{"formula": "reaction Ti(CH3)2Cp2(g) + 3/2 SiH3Cl(g) → TiSi(s) + 16/7 CpH(g) + 1/2 SiHCl3(g) + 2 H2(g) + 4/7 CH4(g)", "xc": "rev-vdW-DF2", "remark": "this method missed its lab check, putting depositions too far uphill", "ΔEel for the reaction [eV]": 0.43, "ΔrG at 200 °C, pi = 1 bar for every gas [eV]": -1.44, "ΔrG at 300 °C, pi = 1 bar for every gas [eV]": -1.80, "ΔrG at 400 °C, pi = 1 bar for every gas [eV]": -2.15}
{"formula": "reaction TiF4(g) + Si3H8(g) → TiSi2(s) + SiF4(g) + 4 H2(g)", "xc": "r2SCAN+rVV10//rev-vdW-DF2", "remark": "this method missed its lab check, putting depositions too far uphill", "ΔEel for the reaction [eV]": -1.81, "ΔrG at 200 °C, pi = 1 bar for every gas [eV]": -3.11, "ΔrG at 300 °C, pi = 1 bar for every gas [eV]": -3.35, "ΔrG at 400 °C, pi = 1 bar for every gas [eV]": -3.60}
{"formula": "reaction 103/5 CuAl(s) + Cu(hfac)(vtms)(g) → 12/5 Cu9Al4(s) + 2/3 Al2O3(s) + 23/12 Al4C3(s) + 2 AlF3(s) + SiC(s) + 13/4 CH4(g)", "case": "hfac: hexafluoroacetylacetonate, vtms: vinyltrimethylsilane, SiC5H12", "xc": "r2SCAN+rVV10//rev-vdW-DF2", "remark": "this method missed its lab check, putting depositions too far uphill", "ΔEel for the reaction [eV]": -28.18, "ΔrG at 200 °C, pi = 1 bar for every gas [eV]": -28.76, "ΔrG at 300 °C, pi = 1 bar for every gas [eV]": -28.81, "ΔrG at 400 °C, pi = 1 bar for every gas [eV]": -28.87}
{"formula": "the reaction Ir(CH2CHCH2)(CO)3(g) + 17/4 O2(g) → Ir(s) + 3 CO2(g) + 3 CO(g) + 5/2 H2O(g)", "xc": "optB88-vdW//rev-vdW-DF2", "remark": "this method missed its lab check, putting depositions too far uphill", "ΔEel for the reaction [eV]": -16.15, "ΔrG at 200 °C, pi = 1 bar for every gas [eV]": -18.19, "ΔrG at 300 °C, pi = 1 bar for every gas [eV]": -18.61, "ΔrG at 400 °C, pi = 1 bar for every gas [eV]": -19.02}
{"formula": "reaction ZrCpCl3(g) + 99/16 [Al(CH3)2Cl]2(g) → ZrAl3(s) + 17/4 Al(CH3)2Cp(g) + 41/8 AlCl3(g) + 65/4 H2(g)", "xc": "r2SCAN+rVV10//rev-vdW-DF2", "remark": "this method missed its lab check, putting depositions too far uphill", "ΔEel for the reaction [eV]": 20.72, "ΔrG at 200 °C, pi = 1 bar for every gas [eV]": 7.88, "ΔrG at 300 °C, pi = 1 bar for every gas [eV]": 5.82, "ΔrG at 400 °C, pi = 1 bar for every gas [eV]": 3.75}
{"formula": "the reaction Co(iPr-amd)2(g) + 12 Zn(C2H5)2(g) → Co(s) + 12 Zn(g) + 30 C2H4(g) + 4 HCN(g) + 15 H2(g)", "case": "iPr-amd: N,N'-diisopropylacetamidinate", "xc": "optB88-vdW//rev-vdW-DF2", "remark": "this method missed its lab check, putting depositions too far uphill", "ΔEel for the reaction [eV]": 35.13, "ΔrG at 200 °C, pi = 1 bar for every gas [eV]": -0.06, "ΔrG at 300 °C, pi = 1 bar for every gas [eV]": -6.37, "ΔrG at 400 °C, pi = 1 bar for every gas [eV]": -12.66}
{"formula": "reaction 3/2 ScCp2Cl(g) + 11/2 SiH2I2(g) → ScSi(s) + 1/2 ScCl3(g) + 2 SiHI3(g) + 5/2 SiI2(g) + 15/2 C2H2(g) + 9/2 H2(g)", "xc": "optB88-vdW//rev-vdW-DF2", "remark": "this method missed its lab check, putting depositions too far uphill", "ΔEel for the reaction [eV]": 20.99, "ΔrG at 200 °C, pi = 1 bar for every gas [eV]": 12.81, "ΔrG at 300 °C, pi = 1 bar for every gas [eV]": 11.30, "ΔrG at 400 °C, pi = 1 bar for every gas [eV]": 9.77}
{"formula": "reaction Cu(P(CH3)3)Cp(g) + 1/2 CH3CH(CH3)OH(g) → Cu(s) + CpH(g) + P(CH3)3(g) + 1/2 CH3C(CH3)O(g)", "xc": "rev-vdW-DF2", "remark": "this method missed its lab check, putting depositions too far uphill", "ΔEel for the reaction [eV]": 0.01, "ΔrG at 200 °C, pi = 1 bar for every gas [eV]": -0.76, "ΔrG at 300 °C, pi = 1 bar for every gas [eV]": -0.90, "ΔrG at 400 °C, pi = 1 bar for every gas [eV]": -1.04}
{"formula": "reaction Cu(acac)2(g) + 4 Al(CH3)3(g) → CuAl2(s) + 2 Al(acac)(CH3)2(g) + 8 CH3(g)", "case": "acac: acetylacetonate", "xc": "RPBE//rev-vdW-DF2", "remark": "this method missed its lab check, putting depositions too far uphill", "ΔEel for the reaction [eV]": 8.26, "ΔrG at 200 °C, pi = 1 bar for every gas [eV]": 4.69, "ΔrG at 300 °C, pi = 1 bar for every gas [eV]": 4.08, "ΔrG at 400 °C, pi = 1 bar for every gas [eV]": 3.47}
{"formula": "the reaction MoCp2Cl2(g) + 5/4 NH3(g) → Mo(s) + 7/4 CpH(g) + 5/4 HCN(g) + 2 HCl(g)", "xc": "RPBE//rev-vdW-DF2", "remark": "this method missed its lab check, putting depositions too far uphill", "ΔEel for the reaction [eV]": 2.82, "ΔrG at 200 °C, pi = 1 bar for every gas [eV]": 0.28, "ΔrG at 300 °C, pi = 1 bar for every gas [eV]": -0.16, "ΔrG at 400 °C, pi = 1 bar for every gas [eV]": -0.60}
{"formula": "formation of solid ZrSi2 from gaseous Zr(N(CH3)2)4 and 2 SiH3CH3 with 4 CH3NCH2, 4 H2 and 2 CH4 as gaseous by-products", "xc": "rev-vdW-DF2", "remark": "this method missed its lab check, putting depositions too far uphill", "ΔEel for the reaction [eV]": 3.62, "ΔrG at 200 °C, pi = 1 bar for every gas [eV]": -1.18, "ΔrG at 300 °C, pi = 1 bar for every gas [eV]": -2.05, "ΔrG at 400 °C, pi = 1 bar for every gas [eV]": -2.92}
{"formula": "the reaction CoCp2(g) + 2 SiH4(g) → CoSi2(s) + 5 C2H2(g) + 4 H2(g)", "xc": "r2SCAN+rVV10//rev-vdW-DF2", "remark": "this method missed its lab check, putting depositions too far uphill", "ΔEel for the reaction [eV]": 9.13, "ΔrG at 200 °C, pi = 1 bar for every gas [eV]": 4.49, "ΔrG at 300 °C, pi = 1 bar for every gas [eV]": 3.63, "ΔrG at 400 °C, pi = 1 bar for every gas [eV]": 2.75}
{"formula": "the reaction Co2(CO)8(g) + SiH2Cl2(g) → Co2Si(s) + 8 CO(g) + 2 HCl(g)", "xc": "RPBE//rev-vdW-DF2", "remark": "this method missed its lab check, putting depositions too far uphill", "ΔEel for the reaction [eV]": 5.54, "ΔrG at 200 °C, pi = 1 bar for every gas [eV]": -0.34, "ΔrG at 300 °C, pi = 1 bar for every gas [eV]": -1.46, "ΔrG at 400 °C, pi = 1 bar for every gas [eV]": -2.56}
{"formula": "reaction WOF4(g) + 2/3 CH3CH2OH(g) → W(s) + 1/3 CO2(g) + CO(g) + 4 HF(g)", "xc": "rev-vdW-DF2", "remark": "this method missed its lab check, putting depositions too far uphill", "ΔEel for the reaction [eV]": 4.38, "ΔrG at 200 °C, pi = 1 bar for every gas [eV]": 1.78, "ΔrG at 300 °C, pi = 1 bar for every gas [eV]": 1.28, "ΔrG at 400 °C, pi = 1 bar for every gas [eV]": 0.78}
{"formula": "reaction Ni(Me-amd)2(g) + Al(CH3)3(g) → NiAl(s) + CH3NC(CH3)NCH2(g) + CH3CHNCH3(g) + 3/2 C2H4(g) + HCN(g) + 5/2 H2(g)", "case": "Me-amd: N,N'-dimethylacetamidinate", "xc": "r2SCAN+rVV10//rev-vdW-DF2", "remark": "this method missed its lab check, putting depositions too far uphill", "ΔEel for the reaction [eV]": 3.12, "ΔrG at 200 °C, pi = 1 bar for every gas [eV]": -0.55, "ΔrG at 300 °C, pi = 1 bar for every gas [eV]": -1.19, "ΔrG at 400 °C, pi = 1 bar for every gas [eV]": -1.82}
{"formula": "reaction of one gaseous Pt(CH3)2(CO)2 with one gaseous O2 to give solid platinum plus 4 gaseous CO and 3 gaseous H2", "xc": "rev-vdW-DF2", "remark": "this method missed its lab check, putting depositions too far uphill", "ΔEel for the reaction [eV]": -0.13, "ΔrG at 200 °C, pi = 1 bar for every gas [eV]": -3.85, "ΔrG at 300 °C, pi = 1 bar for every gas [eV]": -4.48, "ΔrG at 400 °C, pi = 1 bar for every gas [eV]": -5.11}
{"formula": "reaction NiCp(NO)(g) + 1/2 Si2H6(g) → NiSi(s) + 4/5 CpH(g) + CO(g) + 1/10 H2(g) + NH3(g)", "xc": "optB88-vdW//rev-vdW-DF2", "remark": "this method missed its lab check, putting depositions too far uphill", "ΔEel for the reaction [eV]": -2.82, "ΔrG at 200 °C, pi = 1 bar for every gas [eV]": -3.62, "ΔrG at 300 °C, pi = 1 bar for every gas [eV]": -3.82, "ΔrG at 400 °C, pi = 1 bar for every gas [eV]": -4.01}
{"formula": "reaction Ru(dmbd)(CO)3(g) + 2 HCHO(g) → Ru(s) + 3 C2H2(g) + 5 CO(g) + 4 H2(g)", "case": "dmbd: 2,3-dimethylbutadiene", "xc": "optB88-vdW//rev-vdW-DF2", "remark": "this method missed its lab check, putting depositions too far uphill", "ΔEel for the reaction [eV]": 11.06, "ΔrG at 200 °C, pi = 1 bar for every gas [eV]": 3.78, "ΔrG at 300 °C, pi = 1 bar for every gas [eV]": 2.51, "ΔrG at 400 °C, pi = 1 bar for every gas [eV]": 1.24}
{"formula": "reaction HfI4(g) + 2 SiH2I2(g) → HfSi2(s) + 2 H2(g) + 8 I(g)", "xc": "r2SCAN+rVV10//rev-vdW-DF2", "remark": "this method missed its lab check, putting depositions too far uphill", "ΔEel for the reaction [eV]": 14.73, "ΔrG at 200 °C, pi = 1 bar for every gas [eV]": 11.49, "ΔrG at 300 °C, pi = 1 bar for every gas [eV]": 10.81, "ΔrG at 400 °C, pi = 1 bar for every gas [eV]": 10.14}
{"formula": "reaction TaH3Cp2(g) + 4 SiH3Cl(g) → TaSi2(s) + 2 CpH(g) + 2 SiH2Cl2(g) + 9/2 H2(g)", "xc": "r2SCAN+rVV10//rev-vdW-DF2", "remark": "this method missed its lab check, putting depositions too far uphill", "ΔEel for the reaction [eV]": -0.59, "ΔrG at 200 °C, pi = 1 bar for every gas [eV]": -2.65, "ΔrG at 300 °C, pi = 1 bar for every gas [eV]": -3.06, "ΔrG at 400 °C, pi = 1 bar for every gas [eV]": -3.47}
{"formula": "the reaction 13 AlH(CH3)2(g) + [NiCl2]2(g) → Ni2Al3(s) + 6 Al(CH3)3(g) + 4 Al(CH3)2Cl(g) + 13/2 H2(g)", "xc": "rev-vdW-DF2", "remark": "this method missed its lab check, putting depositions too far uphill", "ΔEel for the reaction [eV]": -15.55, "ΔrG at 200 °C, pi = 1 bar for every gas [eV]": -15.17, "ΔrG at 300 °C, pi = 1 bar for every gas [eV]": -15.16, "ΔrG at 400 °C, pi = 1 bar for every gas [eV]": -15.15}
{"formula": "reaction TiCpCl3(g) → 1/4 TiC(s) + 7/2 C(s) + 3/4 TiCl4(g) + 5/4 CH4(g)", "xc": "optB88-vdW//rev-vdW-DF2", "remark": "this method missed its lab check, putting depositions too far uphill", "ΔEel for the reaction [eV]": -1.55, "ΔrG at 200 °C, pi = 1 bar for every gas [eV]": -2.13, "ΔrG at 300 °C, pi = 1 bar for every gas [eV]": -2.23, "ΔrG at 400 °C, pi = 1 bar for every gas [eV]": -2.32}
{"formula": "reaction MoH2Cp2(g) + 4 SiHCl3(g) → MoSi2(s) + 2 SiCl4(g) + 5 C2H2(g) + H2(g) + 4 HCl(g)", "xc": "rev-vdW-DF2", "remark": "this method missed its lab check, putting depositions too far uphill", "ΔEel for the reaction [eV]": 12.28, "ΔrG at 200 °C, pi = 1 bar for every gas [eV]": 6.81, "ΔrG at 300 °C, pi = 1 bar for every gas [eV]": 5.78, "ΔrG at 400 °C, pi = 1 bar for every gas [eV]": 4.75}
{"formula": "reaction Ni(EtCp)2(g) + 14 H2O2(g) → Ni(s) + 14 CO2(g) + 23 H2(g)", "xc": "RPBE//rev-vdW-DF2", "remark": "this method missed its lab check, putting depositions too far uphill", "ΔEel for the reaction [eV]": -37.62, "ΔrG at 200 °C, pi = 1 bar for every gas [eV]": -54.13, "ΔrG at 300 °C, pi = 1 bar for every gas [eV]": -56.66, "ΔrG at 400 °C, pi = 1 bar for every gas [eV]": -59.22}
{"formula": "the reaction Rh(MeCp)(chd)(g) + 3 N2H4(g) → Rh(s) + C6H6(g) + 6 HCN(g) + 15/2 H2(g)", "case": "chd: 1,3-cyclohexadiene", "xc": "r2SCAN+rVV10//rev-vdW-DF2", "remark": "this method missed its lab check, putting depositions too far uphill", "ΔEel for the reaction [eV]": 7.96, "ΔrG at 200 °C, pi = 1 bar for every gas [eV]": -1.10, "ΔrG at 300 °C, pi = 1 bar for every gas [eV]": -2.57, "ΔrG at 400 °C, pi = 1 bar for every gas [eV]": -4.05}
{"formula": "reaction 7/4 ZrI4(g) + 1/2 Si2Cl6(g) + 7/2 H2(g) → ZrSi(s) + 3/4 ZrCl4(g) + 7 HI(g)", "xc": "optB88-vdW//rev-vdW-DF2", "remark": "this method missed its lab check, putting depositions too far uphill", "ΔEel for the reaction [eV]": 5.54, "ΔrG at 200 °C, pi = 1 bar for every gas [eV]": 3.93, "ΔrG at 300 °C, pi = 1 bar for every gas [eV]": 3.64, "ΔrG at 400 °C, pi = 1 bar for every gas [eV]": 3.35}
{"formula": "conversion of HfCl4(g) + Si3H8(g) into HfSi(s) + 2 SiCl2(g) + 4 H2(g)", "xc": "rev-vdW-DF2", "remark": "this method missed its lab check, putting depositions too far uphill", "ΔEel for the reaction [eV]": 3.17, "ΔrG at 200 °C, pi = 1 bar for every gas [eV]": 0.77, "ΔrG at 300 °C, pi = 1 bar for every gas [eV]": 0.32, "ΔrG at 400 °C, pi = 1 bar for every gas [eV]": -0.13}
{"formula": "reaction Co(tmeda)Cl2(g) + 3 Al(C2H5)3(g) → CoAl(s) + 2 AlCl(g) + 11 C2H4(g) + 2 HCN(g) + 15/2 H2(g)", "case": "tmeda: tetramethylethylenediamine", "xc": "rev-vdW-DF2", "remark": "this method missed its lab check, putting depositions too far uphill", "ΔEel for the reaction [eV]": 13.52, "ΔrG at 200 °C, pi = 1 bar for every gas [eV]": -0.95, "ΔrG at 300 °C, pi = 1 bar for every gas [eV]": -3.47, "ΔrG at 400 °C, pi = 1 bar for every gas [eV]": -5.98}
{"formula": "reaction 7 HfSi(s) + SiH3N(CH3)2(g) → 4 HfSi2(s) + 2 HfC(s) + HfN(s) + 9/2 H2(g)", "xc": "r2SCAN+rVV10//rev-vdW-DF2", "remark": "not checked against measurements", "ΔEel for the reaction [eV]": -1.86, "ΔrG at 200 °C, pi = 1 bar for every gas [eV]": -4.40, "ΔrG at 300 °C, pi = 1 bar for every gas [eV]": -4.76, "ΔrG at 400 °C, pi = 1 bar for every gas [eV]": -5.14}
{"formula": "reaction Cu(hfac)(cod)(g) + 2 AlH3(N(CH3)3)(g) → CuAl(s) + AlH2(hfac)(g) + cod(g) + 2 N(CH3)3(g) + 2 H2(g)", "case": "cod: 1,5-cyclooctadiene, hfac: hexafluoroacetylacetonate", "xc": "rev-vdW-DF2", "remark": "this method missed its lab check, putting depositions too far uphill", "ΔEel for the reaction [eV]": -1.38, "ΔrG at 200 °C, pi = 1 bar for every gas [eV]": -3.44, "ΔrG at 300 °C, pi = 1 bar for every gas [eV]": -3.84, "ΔrG at 400 °C, pi = 1 bar for every gas [eV]": -4.23}